Simulation summary

Formula & Space group & Case & Method & Result & observed \\
\hline
β-HgS & F-43m & - & SCAN+rVV10 & ΔE$_{f}$ -0.19 eV per atom & formation enthalpy = -53.6 kJ/mol (metacinnabar, 298 K) \\
TiCrNiAl & F-43m & -1.2% uniaxial strain along [001] & MACE-MPA-0 (machine-learned potential) & lowest zone-center optical phonon frequency (negative if imaginary) 191.7 1/cm & - \\
Sc$_{2}$Ni$_{2}$Te & P-6m2 & - & r2SCAN meta-GGA & compression modulus 91 GPa & - \\
B7N4P3 & I-4m2 & at 4.5 GPa & DFT (PBEsol) & V/N 7.9 Å³ per atom & - \\